First-principles data

When LaCu3Ni2 [Cmmm] is calculated with PET-OMat-S (machine-learned potential), the VRH shear modulus G is 47.22 GPa, the E_VRH is 124.7 GPa, the highest Γ-point phonon frequency of the simulation cell is 273.4 cm⁻¹, the alloy formation enthalpy from the P6/mmm parent compounds LaNi5 and LaCu5 is -30.04 meV atom⁻¹, the polycrystalline Poisson's ratio ν (Hill average) is 0.320 and the vL (polycrystal) is 4.661 km s⁻¹.

When SnHfS2Se2 [Pm] is calculated with PBE+D3(BJ) (remark: doubtful), the VRH shear modulus G is 19.23 GPa, the E_VRH is 48.39 GPa and the polycrystalline Poisson's ratio ν (Hill average) is 0.258.

We ran SevenNet-0+D3(BJ) (machine-learned potential) on AlInO3 [Cm] and found that its VRH shear modulus G is 54.66 GPa, its E_VRH is 139.3 GPa, its highest Γ-point phonon frequency of the simulation cell is 751.3 cm⁻¹, its polycrystalline Poisson's ratio ν (Hill average) is 0.275, its vL (polycrystal) is 5.603 km s⁻¹ and its polycrystalline transverse sound velocity is 3.123 km s⁻¹.

We ran SevenNet-l3i5 (machine-learned potential) on ZrHf3C4 [Pm-3m] and found that its VRH shear modulus G is 167.3 GPa, its E_VRH is 406.2 GPa and its alloy formation enthalpy from the Fm-3m parent compounds HfC and ZrC is 5.692 meV atom⁻¹.

We ran MACE-MPA-0 (machine-learned potential) on Si4GeSn3 [R3m] and found that its VRH shear modulus G is 27.19 GPa, its E_VRH is 72.13 GPa, its C11 is 106.6 GPa, its C12 is 50.63 GPa, its C13 is 47.38 GPa and its C33 is 119.8 GPa.

When Li2TaNbO6 [R3] is calculated with SevenNet-l3i5 (machine-learned potential), the VRH shear modulus G is 54.77 GPa, the E_VRH is 140.7 GPa, the C11 is 186.3 GPa, the C12 is 61.90 GPa, the C13 is 68.38 GPa and the C33 is 211.6 GPa.

When CoOsSb4 [P2/m] is calculated with PET-OMat-S (machine-learned potential), the VRH shear modulus G is 71.48 GPa and the E_VRH is 176.4 GPa.

When PbCsBrCl2 perovskite [P4/mmm] is calculated with PET-OMAD-S (machine-learned potential), the VRH shear modulus G is 7.29 GPa, the E_VRH is 19.69 GPa, the highest Γ-point phonon frequency of the simulation cell is 130.7 cm⁻¹ and the polycrystalline Poisson's ratio ν (Hill average) is 0.351.